DFT results

- palladium silicide (space group P-62m, No. 189), off-stoichiometric, +0.2 at.% Pd: r²SCAN + transition-state theory with r²SCAN vibrations (remark: this method missed its lab check on diffusion in compounds; the vibrations may not be converged with the k-points; the crystal distorts easily, so it may depend on the cell; may be far off, as the crystal is nearly unstable; a lower path may exist) log10 D_Si (cm²/s) at 100 °C, ∥ c, net transport, not tracer -10.7, log10 D_Si (cm²/s) at 300 °C, ∥ c, net transport, not tracer -8.6, log10 D_Si (cm²/s) at 400 °C, ∥ c, net transport, not tracer -8.0, frequency factor D0 for net transport of silicon along c, as distinct from tracer diffusion 2e-05 cm²/s
- cobalt monosilicide (space group P2₁3, No. 198), off-stoichiometric, +0.2 at.% Si: RPBE + transition-state theory with r²SCAN vibrations (remark: the same calculation in r2SCAN missed its lab check on diffusion in compounds; the vibrations' electronic state is unsure; a lower path may exist) base-10 logarithm of the net-transport diffusion coefficient of silicon, as distinct from its tracer value, in cm²/s at 100 °C -46.3, base-10 logarithm of the net-transport diffusion coefficient of silicon, as distinct from its tracer value, in cm²/s at 300 °C -29.3, base-10 logarithm of the net-transport diffusion coefficient of silicon, as distinct from its tracer value, in cm²/s at 400 °C -24.6
- cobalt disilicide (space group Fm-3m, No. 225), stoichiometric compound: PBEsol + transition-state theory with r²SCAN vibrations (remark: the same calculation in r2SCAN missed its lab check on diffusion in compounds; the vibrations may not be converged with the k-points; a lower path may exist) base-10 logarithm of the net-transport diffusion coefficient of silicon, as distinct from its tracer value, in cm²/s at 100 °C -50.7, base-10 logarithm of the net-transport diffusion coefficient of silicon, as distinct from its tracer value, in cm²/s at 300 °C -34.5, base-10 logarithm of the net-transport diffusion coefficient of silicon, as distinct from its tracer value, in cm²/s at 400 °C -30.0